First-principles data

monoclinic Ta3GeSi5 (space group C2) / GGA-PBEsol / ΔEf -0.52 eV atom⁻¹
monoclinic TiZrLi4O6 (space group C2) / MACE-MPA-0 (machine-learned potential) / ΔEf -2.79 eV atom⁻¹
cubic BN / PET-OMat-S (machine-learned potential) / ΔEf -1.27 eV atom⁻¹ [expt.: formation enthalpy -266.8 kJ/mol (cubic (c-BN), 298 K, fluorine combustion calorimetry)]
W3MoSe8 (space group Pm) / r²SCAN (remark: doubtful: it includes the strain energy of another functional's geometry) / ΔEf -0.53 eV atom⁻¹
monoclinic SnSrS2 (space group P2_1/c) / rSCAN (remark: doubtful: it includes the strain energy of another functional's geometry) / ΔEf -1.48 eV atom⁻¹
orthorhombic WVSi4 (space group Cmmm) / PET-OMat-S (machine-learned potential) / ΔEf -0.38 eV atom⁻¹
orthorhombic Zn2Mg2CaBa (space group Amm2) / GGA-PBE / ΔEf -0.13 eV atom⁻¹
monoclinic LiNa5Cl4Br2 (space group C2) / GGA-PBEsol / ΔEf -1.77 eV atom⁻¹